According to transition-state theory on rev-vdW-DF2//r²SCAN+rVV10, TiI4 adsorbed on methylated amorphous SiO2 with 2.8 × 10¹⁴ Si-CH3/cm² and 1.4 × 10¹⁴ OH/cm² (SiOCH model) (1.45 nm² cell) (remark: not checked against measurements; one patch of a glass that a learned potential made; the slab may have a lower form) has a log10 of the rate constant of molecular desorption in s⁻¹ (150 °C) of 12.1.